Formula & Space group & Case & experimental value & Theory & Remark & Result \\
\hline
Co2ZrSe3 & R-3m & - & - & r²SCAN+rVV10 & - & maximum local magnetic moment 1.55 μ_B; magnetisation μ0M 0.00 T; magnitude of the spin polarization at the Fermi level 0.00 %; energy of the lowest non-ferromagnetic order relative to the ferromagnetic state -91 meV per magnetic atom \\
MnCoRhSb & F-43m & (110) facet & - & r2SCAN & - & WF 4.39 eV \\
Pd6In5 & Immm & - & - & the RPA on formation and cohesion (on r²SCAN's orbitals) & - & RPA cohesive energy 3.58 eV per atom \\
Ga6B & P-1 & - & - & r2SCAN & - & net magnetic moment μ 0.00 μ_B/atom \\
SbI2Cl & P-1 & - & - & r²SCANh & - & mean atomic volume 43.7 A^3/atom \\
Cs2HgPb & Cmcm & - & - & HSEsol & - & computed electronic band gap 0.63 eV \\
SrAuSb & I41md & - & - & r²SCAN+rVV10 & - & B0 59 GPa \\
Mn2Si3O8 & P-1 & - & - & r2SCAN & - & mean atomic volume 13.0 A^3/atom \\
TaCo3CuAs4 & Pm & - & - & r²SCAN+rVV10 & - & maximum local magnetic moment 1.55 μ_B; magnetisation μ0M 0.33 T; magnitude of the spin polarization at the Fermi level 28 %; energy of the lowest non-ferromagnetic order relative to the ferromagnetic state 6 meV per magnetic atom \\
TiGe3N5 & P3m1 & - & - & r2SCAN & - & net magnetic moment μ 0.00 μ_B/atom \\
LiAgGeO2 & Cm & NM calculation & - & r2SCAN & - & enthalpy of formation -1.50 eV per atom \\
VGaSi2 & C2 & - & - & r2SCAN & - & mass density 5.13 g/cm^3; energy relative to the most stable decomposition products 34 meV per atom; energy of cohesion 4.53 eV per atom; Fermi-level density of states 0.42 per eV per atom \\
Ru2P2Se & P21/c & - & - & r²SCAN+rVV10 & - & mean atomic volume 15.3 A^3/atom \\
TaNb3Mn8Sn4 & Pm-3m & - & - & r2SCAN & - & B0 118 GPa \\
NbF (niobium monofluoride) & P21/c & - & - & r2SCAN & - & enthalpy of formation -2.02 eV per atom \\
Ti3Si4 & Cmcm & - & - & r2SCAN & - & G 85 GPa; E 212 GPa \\
IrZn4C3 & P-3 & - & - & r2SCAN & - & computed electronic band gap 0.00 eV \\
Sb (elemental antimony) & Cmce & - & Sb (R-3m): bulk modulus = 38.3 GPa (measurement temperature between 1 and 300 K) & r²SCAN+D4 & - & B0 23 GPa \\
La2Rh3C2 & Cmmm & - & - & r2SCAN & - & mean atomic volume 18.3 A^3/atom \\
CsLiMgH4 & P63 & - & - & r2SCAN & - & mass density 2.13 g/cm^3; energy relative to the most stable decomposition products 46 meV per atom; energy of cohesion 2.23 eV per atom \\
CuMg2GaS4 & I-4 & (101) facet & - & r2SCAN & - & surface energy per unit area 0.76 J/m2 \\
BaSrZrO4 & P-1 & - & - & r2SCAN & - & mean atomic volume 16.1 A^3/atom \\
Fe3Rh2 & R-3m & - & Fe0.6Rh0.4 (alloy): saturation moment per atom = 2.26 μB (0 K) & r2SCAN & - & net magnetic moment μ 2.25 μ_B/atom \\
ZnSc2CrO6 & P-1 & - & - & r²SCAN+U & the magnetic order is undecided & maximum local magnetic moment 1.51 μ_B; magnetisation μ0M 0.20 T \\
Cu4VO4 & Cmcm & - & - & r²SCAN+U & - & net magnetic moment μ 0.00 μ_B/atom \\
corundum-type cobalt sesquioxide & - & (10-17) facet, NM calculation & - & r2SCAN & - & surface energy per unit area 2.45 J/m2 \\
CoAl2Se4 & Fd-3m & - & - & r²SCAN+rVV10 & - & enthalpy of formation -0.78 eV per atom \\
ordered Mg0.6Zn0.4O & Cmc21 & - & - & r2SCAN & - & enthalpy of formation -2.38 eV per atom \\
BaCo2O3 & I41/amd & - & - & HSE06 & - & average altermagnetic splitting ⟨ΔE⟩ from HSE06 0.045 eV \\
VWSi2 & P21 & - & - & r2SCAN & - & maximum local magnetic moment 0.57 μ_B; magnetisation μ0M 0.00 T; magnitude of the spin polarization at the Fermi level 0.00 %; energy of the lowest non-ferromagnetic order relative to the ferromagnetic state -11 meV per magnetic atom \\
Sn2O4Se & Imm2 & - & - & r²SCAN+rVV10 & - & mass density 6.39 g/cm^3; energy of cohesion 4.59 eV per atom; Fermi-level density of states 0.026 per eV per atom \\
PdB & Pnma & - & - & r2SCAN & - & mass density 9.11 g/cm^3; energy relative to the most stable decomposition products 203 meV per atom; energy of cohesion 5.15 eV per atom; Fermi-level density of states 0.33 per eV per atom \\